Simulation summary

Task: estimate the r2SCAN result for V3P(100) in #82 (thickness t = 11.6 Å).
Answer: work function Φ 3.51 eV

Q: What does HSE06 give for TiNb2Ru3(110) in #123 (thickness t = 4.3 Å)?
A: The work function Φ is 4.42 eV.

Task: estimate the PBEsol result for a film, in (001) orientation, of V4Pd5 (t ≈ 7 Å, outermost Pd atoms replaced with Ag).
Answer: work function Φ 4.45 eV

Task: estimate the LDA result for a film, in (0001) orientation, of V4Mo (parent-cubic {111} orientation, with a thickness of about 9 Å).
Answer: work function Φ 3.99 eV